Calculated properties

## MnFe2Ge3 [#65]
DFT-PBEsol results
energy of formation: -0.2 eV/atom

## HfGeO4 [#141]
DFT-PBEsol results
energy of formation: -2.6 eV/atom

## W3Si5C8 [#156]
DFT-r2SCAN results
energy of formation: 0.1 eV/atom

## HfVSnS6 [#8]
rev-vdW-DF2 results
energy of formation: -1.0 eV/atom

## YMnCuP2 [I-4m2]
SevenNet-0 (machine-learned potential) results
remark: not the ground state
energy of formation: -0.8 eV/atom

## AuSnSb [#216]
optB88-vdW results
energy of formation: 0.0 eV/atom

## Ca2MgTe3 [#71]
PET-OMAD-S (machine-learned potential) results
energy of formation: -1.4 eV/atom

## Sr4GeS5 [I4/m]
DFT-r2SCAN results
energy of formation: -2.0 eV/atom

## Pb4Sn2S3Se3 [#8]
DFT-HSE06 results
energy of formation: -0.5 eV/atom

## MgBe3S3Se [#25]
DFT-r2SCAN results
energy of formation: -1.2 eV/atom

## Nb4CN3 [#65]
MS0 results
energy of formation: -0.9 eV/atom

## ZrSeTe [#156]
HSE06+D3(BJ) results
remark: doubtful: it includes the strain energy of another functional's geometry
energy of formation: -1.3 eV/atom

## PdNi6Co2In3 [#156]
PET-OMat-S (machine-learned potential) results
energy of formation: 0.1 eV/atom

## CoCu3Sn4 [P-3m1]
DFT-HSE06 results
energy of formation: 0.1 eV/atom

## Mg5S4Te [#82]
DFT-HSE06 results
remark: doubtful: it includes the strain energy of another functional's geometry
energy of formation: -1.4 eV/atom

## CuPtO3 [R-3]
RPA@r2SCAN results
energy of formation: -0.5 eV/atom